Simulation summary

[r²SCAN with HSE06 band edges] ordered MgSe0.5S0.5 (space group P3m1), point defect V_S: E_ZPL (hole capture, initial charge 0) = 2.04 eV, relaxation energy for hole capture in charge state 0 = 1.07 eV, emission maximum assuming radiative hole capture by a center of charge 0 = 0.97 eV, FWHM at 300 K of the luminescence from hole capture by a centre of charge 0 = 0.58 eV